{"compound": "Hf3SiO8", "space_group": "I-42m, no. 121", "method": "HSE06", "calculated band gap [eV]": 6.32}
{"compound": "Na2BeSe2", "space_group": "Ibam, no. 72", "method": "r2SCAN", "net moment [μB/atom]": 0.00}
{"compound": "NiPdSi2", "space_group": "Pmc21, no. 26", "method": "PBEsol+DMFT at 600 K with a fixed double counting, paramagnetic", "paramagnet's gap by DMFT [eV]": 0.0, "mass enhancement by DMFT": 1.08, "electronic heat capacity coefficient γ by DMFT, per formula unit [mJ/(mol K²)]": 2.3, "largest instantaneous local moment along one axis by DMFT [μB]": 0.97, "paramagnet's largest lasting local moment along one axis by DMFT [μB]": 0.01}
{"compound": "SrPd3O6", "space_group": "Cmmm, no. 65", "method": "r2SCAN", "shear modulus [GPa]": 64, "Young's modulus [GPa]": 170}
{"compound": "chalcopyrite CdSnP2", "space_group": "I-42d", "method": "a photovoltaic cell's simulation (drift-diffusion, with HSE06's gap and AMSET on r2SCAN's bands)", "cell efficiency under the lamp [%]": 10.44, "fill factor under the lamp [%]": 64, "short-circuit current per watt under the lamp [mA/W]": 441, "open-circuit voltage under the lamp [V]": 0.37}
{"compound": "TiCu3", "space_group": "Pmmn", "method": "r2SCAN", "bulk modulus [GPa]": 159}
{"compound": "HfCuSiAs", "space_group": "P4/nmm, no. 129", "method": "r2SCAN", "density [g/cm³]": 9.03, "energy above competing phases [meV/atom]": 12, "cohesive energy [eV/atom]": 5.04, "states at Fermi level [per eV per atom]": 0.15}
{"compound": "TbMnGe", "space_group": "Pnma, no. 62", "method": "r2SCAN", "energy of formation [eV/atom]": -0.71}